Calculated properties

Calculations on W₂AlB₂ [Cmmm] with r²SCAN yield a formation energy from the elements of -0.30 eV atom⁻¹. Calculations on Gd₂ZnTiO₆ [P2₁/c] with r²SCAN yield a formation energy from the elements of -3.25 eV atom⁻¹.